Computed values

Formula; Space group; System; Functional; Remark; D(E) averaged from about 0.2 eV below to about 0.2 eV above EF [states/eV per atom]
W2MoGeSi5; Cm; +0.75% biaxial strain in the (001) plane; DFT (PBE); doubtful; 0.108